Calculated properties

AgMg2SrSi (I4mm); SevenNet-0 (machine-learned potential); lowest optical phonon frequency at Γ (imaginary shown as negative) 76.59 cm⁻¹
Ge9Sn (I-4); PET-OMAD-S (machine-learned potential); lowest optical phonon frequency at Γ (imaginary shown as negative) 75.01 cm⁻¹